DFT results

compound; system; method; remark; result
reaction [TeO(OH)2(H2O)] + HF ⇌ [TeF(OH)3(H2O)] in aqueous solution; -; PBE0-D3(BJ)/SMD//B3LYP-D4 with no outer waters; not checked against measurements, and ωB97M-V/SMD's mean absolute error on binding constants is 8.1 log units; logarithmic equilibrium constant log K at 25 °C 6.0
the aqueous equilibrium [Ti(OH)4(H2O)2] + C6H8O7 ⇌ [Ti(C6H5O7)(OH)(H2O)2] + 3 H2O; ligand, in any protonation state: citrate; LC-ωPBE-D3(BJ)/SMD//B3LYP-D4 with no outer waters; not checked against measurements, and ωB97M-V/SMD's mean absolute error on binding constants is 8.1 log units; logarithmic equilibrium constant log K at 25 °C 15.0
Ti(OH)4(H2O)2 + C2H5NO2 = Ti(C2H4NO2)(OH)3(H2O) + 2 H2O (aqueous); ligand, in any protonation state: glycinate; ωB97M-V/SMD//B3LYP-D4 with 12 explicit outer waters plus a DLPNO-CCSD(T) correction found without them; not checked against measurements, and ωB97M-V/SMD's mean absolute error on binding constants is 1.8 log units; logarithmic equilibrium constant log K at 25 °C 8.2
aqueous ligand substitution [TeOF(OH)4]⁻ + HF → [TeOF2(OH)3]⁻ + H2O; -; ωB97M-V/SMD//B3LYP-D4 with 12 explicit outer waters; not checked against measurements, and ωB97M-V/SMD's mean absolute error on binding constants is 1.8 log units; "logarithmic equilibrium constant log K at 25 °C -0.2; standard molar Gibbs energy of reaction at 25 °C 1.0 kJ mol⁻¹"
the aqueous equilibrium [CrO3(OH)]⁻ + HF ⇌ [CrO3F]⁻ + H2O; -; ωB97M-V/SMD//B3LYP-D4 with 12 explicit outer waters plus a DLPNO-CCSD(T) correction found without them; "not checked against measurements, and ωB97M-V/SMD's mean absolute error on binding constants is 1.8 log units; a large T1 diagnostic"; logarithmic equilibrium constant log K at 25 °C 0.9
complexation reaction [Ta(O2)(OH)3(H2O)2] + H2O2 ⇌ [Ta(O2)2(OH)(H2O)3] + H2O in aqueous medium; ligand, in any protonation state: peroxide; LC-ωPBE-D3(BJ)/SMD//B3LYP-D4 with no outer waters; not checked against measurements, and ωB97M-V/SMD's mean absolute error on binding constants is 8.1 log units; logarithmic equilibrium constant log K at 25 °C -1.1
aqueous equilibrium [Zr(OH)4(H2O)2] + HSO3⁻ + H⁺ ⇌ [Zr(SO3)(OH)2(H2O)4]; ligand, in any protonation state: sulfite; DLPNO-CCSD(T)/CBS//B3LYP-D4 plus ωB97M-V/SMD solvation with no outer waters and a literature proton hydration energy; not checked against measurements, and ωB97M-V/SMD's mean absolute error on binding constants is 8.1 log units; logarithmic equilibrium constant log K at 25 °C 8.7
aqueous equilibrium [VO(OH)3] + H3PO4 + H2O ⇌ [VO2(H2PO4)(H2O)3]; ligand, in any protonation state: phosphate; r2SCAN-D4/SMD//B3LYP-D4 with 12 explicit outer waters; not checked against measurements, and ωB97M-V/SMD's mean absolute error on binding constants is 1.8 log units; logarithmic equilibrium constant log K at 25 °C -2.6
complexation reaction [Ge(OH)4] + H4SiO4 ⇌ [Ge(H3SiO4)(OH)3] + H2O in aqueous medium; ligand, in any protonation state: silicate; r2SCAN-D4/SMD//B3LYP-D4 with no outer waters; not checked against measurements, and ωB97M-V/SMD's mean absolute error on binding constants is 8.1 log units; logarithmic equilibrium constant log K at 25 °C -0.8
complexation reaction [MoO2(OH)2(H2O)] + C2H2O4 ⇌ [MoO2(C2O4)(H2O)2] + H2O in aqueous medium; ligand, in any protonation state: oxalate; r2SCAN-D4/SMD//B3LYP-D4 with 12 explicit outer waters; not checked against measurements, and ωB97M-V/SMD's mean absolute error on binding constants is 1.8 log units; logarithmic equilibrium constant log K at 25 °C 4.7
reaction [HfCl(OH)5]²⁻ + Cl⁻ + H⁺ ⇌ [HfCl2(OH)4]²⁻ + H2O in aqueous solution; -; ωB97M-V/SMD//B3LYP-D4 with 12 explicit outer waters plus a DLPNO-CCSD(T) correction found without them; not checked against measurements, and ωB97M-V/SMD's mean absolute error on binding constants is 1.8 log units; logarithmic equilibrium constant log K at 25 °C 3.8
aqueous ligand substitution [SiO(OH)3]⁻ + C2H5NO2 → [Si(C2H3NO2)(OH)3]⁻ + H2O; ligand, in any protonation state: acetohydroxamate; LC-ωPBE-D3(BJ)/SMD//B3LYP-D4 with no outer waters; not checked against measurements, and ωB97M-V/SMD's mean absolute error on binding constants is 8.1 log units; logarithmic equilibrium constant log K at 25 °C 3.5
complexation reaction [Si(OH)4] + C3H6O3 ⇌ [Si(C3H5O3)(OH)3] + H2O in aqueous medium; ligand, in any protonation state: L-lactate; ωB97M-V/SMD//B3LYP-D4 with 12 explicit outer waters; not checked against measurements, and ωB97M-V/SMD's mean absolute error on binding constants is 1.8 log units; "logarithmic equilibrium constant log K at 25 °C -2.5; standard molar Gibbs energy of reaction at 25 °C 14.1 kJ mol⁻¹"
complexation reaction [Si(OH)4] + C2H4O2 ⇌ [Si(C2H3O2)(OH)3] + H2O in aqueous medium; ligand, in any protonation state: acetate; PBE0-D3(BJ)/SMD//B3LYP-D4 with no outer waters; not checked against measurements, and ωB97M-V/SMD's mean absolute error on binding constants is 8.1 log units; logarithmic equilibrium constant log K at 25 °C -3.6
complexation reaction [Hf(OH)4(H2O)2] + HNO2 ⇌ [Hf(NO2)(OH)3(H2O)2] + H2O in aqueous medium; ligand, in any protonation state: nitrite; ωB97M-V/C-PCM//B3LYP-D4 with no outer waters; not checked against measurements, and ωB97M-V/SMD's mean absolute error on binding constants is 8.1 log units; logarithmic equilibrium constant log K at 25 °C 3.5
complexation equilibrium [Ge(OH)4] + H⁺ + Cl⁻ ⇌ [GeCl(OH)3] + H2O in aqueous medium; -; ωB97M-V/C-PCM//B3LYP-D4 with no outer waters and a literature proton hydration energy; not checked against measurements, and ωB97M-V/SMD's mean absolute error on binding constants is 8.1 log units; logarithmic equilibrium constant log K at 25 °C -1.3
complexation reaction [WO2(OH)2(H2O)2] + H3PO4 ⇌ [WO2(H2PO4)(OH)(H2O)2] + H2O in aqueous medium; ligand, in any protonation state: phosphate; PBE0-D3(BJ)/SMD//B3LYP-D4 with 12 explicit outer waters; not checked against measurements, and ωB97M-V/SMD's mean absolute error on binding constants is 1.8 log units; logarithmic equilibrium constant log K at 25 °C 0.8
the aqueous equilibrium [Hf(OH)2(H2O)6]²⁺ + C4H6O6 ⇌ [Hf(C4H4O6)(H2O)6]²⁺ + 2 H2O; ligand, in any protonation state: L-tartrate; ωB97M-V/C-PCM//B3LYP-D4 with no outer waters; not checked against measurements, and ωB97M-V/SMD's mean absolute error on binding constants is 8.1 log units; logarithmic equilibrium constant log K at 25 °C 5.0
solution-phase reaction HF + [WO2F2(OH)2]²⁻ → H2O + [WO2F3(OH)]²⁻ (solvent: water); -; r2SCAN-D4/SMD//B3LYP-D4 with 12 explicit outer waters; "not checked against measurements, and ωB97M-V/SMD's mean absolute error on binding constants is 1.8 log units; a structure keeps a stray imaginary mode"; logarithmic equilibrium constant log K at 25 °C 1.8
complexation reaction [Si(OH)4] + C4H6O5 ⇌ [Si(C4H4O5)(OH)2(H2O)] + H2O in aqueous medium; ligand, in any protonation state: L-malate; ωB97M-V/SMD//B3LYP-D4 with 12 explicit outer waters; not checked against measurements, and ωB97M-V/SMD's mean absolute error on binding constants is 1.8 log units; "logarithmic equilibrium constant log K at 25 °C -2.2; standard molar Gibbs energy of reaction at 25 °C 12.6 kJ mol⁻¹"
the aqueous equilibrium [Ge(C2H4NO2)(OH)3(H2O)] + C2H5NO2 ⇌ [Ge(C2H4NO2)2(OH)2] + 2 H2O; ligand, in any protonation state: glycinate; ωB97M-V/SMD//B3LYP-D4 with 12 explicit outer waters plus a DLPNO-CCSD(T) correction found without them; not checked against measurements, and ωB97M-V/SMD's mean absolute error on binding constants is 1.8 log units; logarithmic equilibrium constant log K at 25 °C 3.6
the aqueous equilibrium [VO(OH)3] + HF ⇌ [VOF(OH)2] + H2O; -; LC-ωPBE-D3(BJ)/SMD//B3LYP-D4 with no outer waters; not checked against measurements, and ωB97M-V/SMD's mean absolute error on binding constants is 8.1 log units; logarithmic equilibrium constant log K at 25 °C 5.1
the aqueous equilibrium [MoO4]²⁻ + C2H6O2 ⇌ [MoO3(C2H4O2)]²⁻ + H2O; ligand, in any protonation state: ethylene glycol; r2SCAN-D4/SMD//B3LYP-D4 with no outer waters; not checked against measurements, and ωB97M-V/SMD's mean absolute error on binding constants is 8.1 log units; logarithmic equilibrium constant log K at 25 °C -5.6
aqueous ligand substitution [TaOF3(OH)(H2O)]⁻ + HF → [TaF4(OH)2]⁻ + H2O; -; r2SCAN-D4/SMD//B3LYP-D4 with 12 explicit outer waters; not checked against measurements, and ωB97M-V/SMD's mean absolute error on binding constants is 1.8 log units; logarithmic equilibrium constant log K at 25 °C 3.3